Simulation summary

At the r²SCAN level, the (010) surface of Cu2GeTeS2 [Imm2] (ending in Cu over S) shows a γ_surf of 0.4 J m⁻².
At the r²SCAN level, SrAlSi (10-11) [P-6m2] (Al termination above Sr and, on the other side, Si termination above Sr) shows a surface energy γ̄ (mean of top and bottom surfaces) of 0.74 J m⁻² and a mean surface stress (fxx + fyy)/2 (tension positive) of 0.7 N/m.
According to r²SCAN, Ru in dilute solid solution in WC-type TaN (remark: it replaces Ta; with a chemical potential of -1.59 eV for the replaced atom) has a heat of solution with respect to the pure elemental solute of 2.36 eV.
At the HSE level, GaSiSe (0001) [R-3m] (Se termination above Ga, from the bulk band edges) shows a CBM depth below vacuum of 3.8 eV.
At the HSE level, C4H6O7Sr (001) [P21] (H (out of HO) termination above a half layer of O, H, Sr, a half layer of O, O (out of HO) and O, from the bulk band edges) shows a CBM depth below vacuum of 0.1 eV.
According to r2SCAN+rVV10 with HSE06 band edges, a substitutional oxygen impurity at the arsenic site in K3Ag3As2 [R-3m] (under the most favorable growth conditions for the defect) has an E_f(q = +1, EF = E_VBM) of 1.22 eV, an E_f(q = 0, EF = E_VBM) of 2.77 eV, an E_f(q = -1, EF = E_VBM) of 4.06 eV and an E_f(q = -2, EF = E_VBM) of 6.51 eV.
At the r2SCAN with HSE06 band edges level, Zr on La's site in La2W2O9 [P-1] (site 2i at 0.34 0.85 0.74) (remark: further charges may be stable) shows a 0–0 transition energy for hole capture starting from charge state 0 of 3.60 eV, a reorganization energy for hole capture by the q = 0 defect of 0.92 eV, a mean energy of the phonons coupled to hole capture by a centre of charge 0 of 75 meV, a Huang–Rhys factor (lower bound) for hole capture in the 0 charge state of 12.2, a classical activation energy for non-radiative capture of a hole by the defect with charge 0 of 1.94 eV and an emission maximum assuming radiative hole capture by a center of charge 0 of 2.68 eV.
At the r²SCAN level, CuS2 (010) [Pnnm] (S termination above Cu) shows an outward shift δz of outer S atoms with respect to mid-slab of 0.05 Å.
At the r2SCAN+rVV10 with HSE06 band edges level, a substitutional gallium impurity at the germanium site in ordered GeSe0.875S0.125 [P-1] (Wyckoff site 2i, x = 0.35, y = 0.46, z = 0.12) shows a free-to-bound emission linewidth at room temperature (electron capture in charge state 0) of 0.28 eV.
At the r²SCAN level, LaPdAl4 (010) [Cmcm] (a half layer of Al termination above Al) shows a workfunction of 4.0 eV.
According to r2SCAN with HSE06 band edges, a substitutional nitrogen impurity at the oxygen site in Ba4Sn3O10 [I4/mmm] (4c position, (x, y, z) = (0, 0.5, 0)) has an unpaired electron count at charge +1 of 2, an unpaired electron count at charge 0 of 1 and an unpaired electron count at charge -1 of 0.00.
According to r²SCAN, HfTi6Sn4 (10-11) [R-3m] (a half layer of Hf termination above TiSn) has an isotropic surface stress f (tensile positive) of 0.3 N/m.
According to HSE, Li3AlH6 (21-34) [R-3] (Li2H3 termination above Li2Al2H6, from the bulk band edges) has a valence band maximum below the vacuum level of 5.7 eV.
According to r²SCAN, Zn on Si's site next to interstitial O in diamond cubic Si [Fd-3m] has a complex binding energy ((Zn(Si)–O(i))^0 formed from Zn(Si)^0 + O(i)^0, isolated defects minus complex) of 0.58 eV, a complex binding energy ((Zn(Si)–O(i))^- formed from Zn(Si)^- + O(i)^0, isolated defects minus complex) of 0.17 eV and a complex binding energy ((Zn(Si)–O(i))^2- formed from Zn(Si)^2- + O(i)^0, isolated defects minus complex) of -0.10 eV.
According to r²SCAN, a small hole polaron in body-centered tetragonal NbO2 [I41/a] (remark: The perfect crystal gains by a distortion that a defect or a carrier set off in another calculation, so it is probably unstable at 0 K, and these numbers are for the undistorted form) has an E_trap of 0.35 eV, an Et − Ev of 0.79 eV and a distortion energy E_dist of 0.44 eV.
According to r2SCAN with HSE06 band edges, a beryllium vacancy in Cd3BeS4 [P-43m] (remark: further charges may be stable) has a (2+/4+) transition level above the valence band of 0.14 eV, a (2+/4+) transition level below the conduction band of 2.62 eV, a (2-/-) double acceptor level above the valence band of 1.25 eV and a (2-/-) double acceptor level below the conduction band of 1.51 eV.
At the r²SCAN level, In4GeS3 (100) [I4/mmm] (In4GeS3 termination above In4GeS3) shows an isotropic surface stress f (tensile positive) of 1.3 N/m.
At the HSE level, the (100) surface of double perovskite Ba2MgWO6 [Fm-3m] (ending in half a plane of Ba over O, from the bulk band edges) shows a CBM depth below vacuum of 0.2 eV.
According to r2SCAN with HSE06 band edges, a copper vacancy in chalcopyrite CuInS2 has a (-/0) acceptor level above the valence band of 0.07 eV and a (-/0) acceptor level below the conduction band of 1.13 eV.
At the r2SCAN+rVV10 level, ordered Mg0.25Hg0.75Te (110) [Pmn21] (MgTe termination above HgTe, from the bulk band edges) shows a valence band maximum below the vacuum level of 5.2 eV.
According to r²SCAN, Ca3(PO4)2 (01-12) [R-3m] (O termination above Ca, O and P, from the bulk band edges) has a valence band maximum below the vacuum level of 7.0 eV.
At the r2SCAN+rVV10 level, BaSn2Sb2 [R-3m] shows a monolayer ionization energy of 4.31 eV, a χ (monolayer) of 3.48 eV, a monolayer thickness t (top to bottom atomic plane) of 7.54 Å, a layer strain upon isolation from the bulk of -0.7 %, a d_interlayer (bulk) of 11.14 Å and a closest interlayer contact distance of 3.65 Å.
According to r2SCAN with HSE06 band edges, a hydrogen interstitial in Ag2Zr(SeO3)2F2 [Cmce] (host decomposition products as atomic reservoirs) has a ΔHf (EF = E_VBM + Eg/2) of 1.33 eV.
According to r²SCAN, vacancy-mediated fluorine diffusion on the oxygen sublattice in rutile SnO2 [P42/mnm] (charge state +1) (remark: The lowest form has the vacancy as far from the guest as the definition allows, so they may repel, and be kept together only by the definition; In r2SCAN, at the highest saddle, a mostly filled level lies 0.13 eV above the host's conduction edge, so with that method's gap the defect may not hold this charge there) has a ΔEm for 3D migration of 2.57 eV and a highest solute-jump saddle-point energy Esp of 2.15 eV.